Calculated properties

ZrSiC<sub>2</sub> (P3m1) (ε = +3% along [1-100], all other strain components zero) was studied in PBE, where its E<sub>strained</sub> − E<sub>unstrained</sub> equals 9.624 meV/atom and its uniaxial stress (+ tensile, − compressive) equals 7.551 GPa.
W<sub>3</sub>MoS<sub>2</sub>Se<sub>6</sub> (P3m1) ((0001) plane strained biaxially by +1.6%, remaining dimensions unchanged) was studied in GFN1-xTB (tight binding), where its E<sub>strained</sub> − E<sub>unstrained</sub> equals 5.776 meV/atom and its average in-plane normal stress (+ tensile, − compressive) equals 3.016 GPa.
Within MACE-MPA-0 (machine-learned potential), cubic BaFeO<sub>3</sub> (-1% biaxial strain parallel to (001)) is found to have an E<sub>strained</sub> − E<sub>unstrained</sub> of 1.641 meV/atom and an average in-plane normal stress (+ tensile, − compressive) of -2.046 GPa.
HfW<sub>2</sub>Mo<sub>3</sub>N<sub>6</sub> (P-3m1) (+1.5% biaxial strain parallel to (11-20)) was studied in PET-OMAD-S (machine-learned potential), where its E<sub>strained</sub> − E<sub>unstrained</sub> equals 9.418 meV/atom and its average in-plane normal stress (+ tensile, − compressive) equals 9.650 GPa.
Co3S4 (Fd-3m) (-1% biaxial strain in the (001) plane) was studied in PET-MAD-S 1.6 (machine-learned potential), where its E<sub>strained</sub> − E<sub>unstrained</sub> equals 2.283 meV/atom and its average in-plane normal stress (+ tensile, − compressive) equals -2.650 GPa.
Within PBE, ordered ZnSe<sub>0.4</sub>Te<sub>0.6</sub> (I-4m2) ([001] axis strained uniaxially by -3%) is found to have an E<sub>strained</sub> − E<sub>unstrained</sub> of 3.194 meV/atom and a uniaxial stress (+ tensile, − compressive) of -1.190 GPa.
Within SevenNet-0 (machine-learned potential), magnesium metaniobate (MgNb<sub>2</sub>O<sub>6</sub>) (Pbcn) (under +2.25% shear between [100] and [010]) is found to have an E<sub>strained</sub> − E<sub>unstrained</sub> of 0.936 meV/atom and a shear stress of 1.121 GPa.
NbW<sub>3</sub>Se<sub>6</sub>Te<sub>2</sub> (Pm) (ε = +1.6% along [010], all other strain components zero) was studied in PBE+D3(BJ), where its E<sub>strained</sub> − E<sub>unstrained</sub> equals 2.662 meV/atom and its uniaxial stress (+ tensile, − compressive) equals 2.572 GPa.